| Compound | System | Functional | Remark | Result |
|---|---|---|---|---|
| loss of one Cl atom from adsorbed IrCl(CO)3 to the Ir(111) surface, leaving Ir(CO)3* and Cl*, at a C2H5 precoverage of 3.9 per nm² | surface cell area 1.03 nm² | harmonic transition-state theory on optB88-vdW//rev-vdW-DF2 | the same calculation in rev-vdW-DF2 missed its lab check on clean surfaces' barriers; the saddle has no imaginary mode on a rigid slab; may be too fast, as any rise to the separated fragments isn't counted | log10 of the reactive sticking coefficient at 300 °C, neglecting site blocking by the layer 0.0 |
| splitting of surface-bound SiH3N(CH3)2 into adsorbed SiH2N(CH3)2 and one hydrogen adatom on the silicon-terminated (112) face of tetragonal MoSi2 precovered with 8.1 chlorine atoms per square nanometer | surface cell area 1.24 nm² | harmonic transition-state theory on RPBE//rev-vdW-DF2 | the layer has a lower arrangement that the search missed; the saddle has no imaginary mode on a rigid slab; the surface itself rearranges; may include a further rebuilding of the surface; may be too fast, as any rise to the separated fragments isn't counted | log10 of the reactive sticking coefficient at 300 °C, neglecting site blocking by the layer -26.6 |
| surface step Ru(acac)2(CO)2* → Ru(acac)2(CO)* + CO* on a slab of Ru(0001) carrying 12.6 preadsorbed Si atoms per nm² | 1.59 nm² cell, acac: acetylacetonate | harmonic transition-state theory on RPBE//rev-vdW-DF2 | the layer has a lower arrangement that the search missed; the search may have missed a lower arrangement of the layer; DFT didn't follow the whole path; may be too fast, as any rise to the separated fragments isn't counted | log10 of the reactive sticking probability at 300 °C -27.1 |
| the reaction CoCl2* → CoCl* + Cl* on Co/Si-terminated CoSi(100) precovered with 6.8 CH3 per nm² | 1.17 nm² cell | harmonic transition-state theory on optB88-vdW//rev-vdW-DF2 | the same calculation in rev-vdW-DF2 missed its lab check on clean surfaces' barriers; the barrier may be too high, as the path starts above the reactants' lowest state; the layer rearranges into a higher form than its reference, and a lower one may exist | log10 of the reactive sticking coefficient at 300 °C, neglecting site blocking by the layer 0.0 |
| the reaction TiCl4* → TiCl3* + Cl* on Si-terminated C54-TiSi2(111) precovered with 8.8 CH3 per nm² | 1.36 nm² cell | harmonic transition-state theory on RPBE//rev-vdW-DF2 | the surface itself rearranges; may include a further rebuilding of the surface; may be too fast, as any rise to the separated fragments isn't counted | log10 of the reactive sticking coefficient at 300 °C, neglecting site blocking by the layer -26.3 |
| the reaction SiHCl3* → SiCl3* + H* on Si-terminated MnP-type RhSi(011) (axes b < a < c) precovered with 3.8 PF3 per nm² | 1.58 nm² cell | harmonic transition-state theory on RPBE//rev-vdW-DF2 | may be too fast, as any rise to the separated fragments isn't counted | log10 of the reactive sticking coefficient at 300 °C, neglecting site blocking by the layer -17.5 |
| reaction Rh(EtCp)(chd)* → Rh(EtCp)* + chd* on Rh(111) precovered with 1.3 (EtCp) per nm² | 1.57 nm² cell, chd: 1,3-cyclohexadiene | harmonic transition-state theory on RPBE//rev-vdW-DF2 | a lower path may have been missed; only an estimate, as no saddle converged; may be too fast, as any rise to the separated fragments isn't counted | log10 of the reactive sticking coefficient at 300 °C, neglecting site blocking by the layer -43.8 |
| the reaction N2H4* → NH2NH* + H* on Mo(110) precovered with 12.5 CO per nm² | 1.12 nm² cell | harmonic transition-state theory on rev-vdW-DF2 | this method missed its lab check on clean surfaces' barriers; any barrier to entering the layer is left out | log10 of the reactive sticking coefficient at 300 °C, neglecting site blocking by the layer -1.3 |
| reaction AlCl3* → AlCl2* + Cl* on Al-terminated RuAl(100) precovered with 2.5 Me-amd per nm² | 1.61 nm² cell, Me-amd: N,N'-dimethylacetamidinate | harmonic transition-state theory on RPBE//rev-vdW-DF2 | the barrier may be too high, as the path starts above the reactants' lowest state; the saddle has no imaginary mode on a rigid slab; may be too fast, as any rise to the separated fragments isn't counted | log10 of the reactive sticking coefficient at 300 °C, neglecting site blocking by the layer -6.6 |
| reaction NiCp(NO)* → Ni(NO)* + (Cp)* on Si-terminated NiSi2(111) precovered with 7.8 Cl per nm² | surface cell area 1.15 nm² | harmonic transition-state theory on rev-vdW-DF2 | this method missed its lab check on clean surfaces' barriers; the surface itself rearranges; the layer rearranges into a higher form than its reference, and a lower one may exist; any barrier to entering the layer is left out; only an estimate, as no saddle converged; may be too fast, as any rise to the separated fragments isn't counted | log10 of the reactive sticking coefficient at 300 °C, neglecting site blocking by the layer -12.7 |
| surface reaction SiHCl3* → SiCl3* + H* on silicon-terminated TaSi2(10-12) precovered with 7.9 CH3/nm² | surface cell area 1.53 nm² | harmonic transition-state theory on r2SCAN+rVV10//rev-vdW-DF2 | the same calculation in rev-vdW-DF2 missed its lab check on clean surfaces' barriers; the layer has a lower arrangement that the search missed; the surface itself rearranges; the barrier may be too low, as DFT didn't follow the whole path; may be too fast, as any rise to the separated fragments isn't counted | log10 of the reactive sticking coefficient at 300 °C, neglecting site blocking by the layer -9.5 |
| surface reaction AlCl3* → AlCl2* + Cl* on aluminum-terminated Al3Ti(110) precovered with 8.6 CH3/nm² | surface cell area 1.4 nm² | harmonic transition-state theory on optB88-vdW//rev-vdW-DF2 | the same calculation in rev-vdW-DF2 missed its lab check on clean surfaces' barriers; the layer has a lower arrangement that the search missed; the barrier may be far too high, as the path may not begin at the reactant's lowest pose; the surface itself rearranges; counts from the reactant's rearranged layer; the top may be too high, as its layer is in a higher form than the reactant's; the layer is metastable; only an estimate, as no saddle converged; may be too fast, as any rise to the separated fragments isn't counted | log10 of the reactive sticking coefficient at 300 °C, neglecting site blocking by the layer -18.8 |